First-principles data

compound, space group, experiment, functional, remark, heat of formation [eV per atom]
orthorhombic AGSe, Ibam, "AgGaSe2 (I-42d): formation enthalpy = -239.4 kJ/mol (298 K, EMF)", LDA, doubtful: it includes the strain energy of another functional's geometry, -0.25